Computed values

Within HSE06-D3(BJ)//r2SCAN+rVV10 with a ωB97M-V cluster correction, the reaction O-H* + O-GaCl2* → (O)2GaCl* + HCl (later ligand exchange; following O-H* + GaCl3 → O-GaCl2* + HCl; the grafted Ga is bonded to one O and one OH of the surface) on a-SiO2 at a surface coverage of 4.1 OH/nm² (lateral cell size 1.45 nm²) (remark: not checked against measurements; one patch of a glass that a learned potential made; other bonds change too) is found to have a reaction energy ΔE with the products at infinite separation of 1.81 eV, a reaction energy to the adsorbed products, before desorption of 1.19 eV and an E_des of the gas-phase product of 0.61 eV.
gaseous Te(NH2)(OtBu) (name: amido(tert-butoxo)tellurium) was studied in PBE0-D3(BJ)//ωB97X-D3(BJ) (remark: not checked against measurements), where its vertical IE equals 7.88 eV, its IP_ad equals 7.48 eV, its EA_adiab equals 0.71 eV and its anion VDE equals 2.17 eV.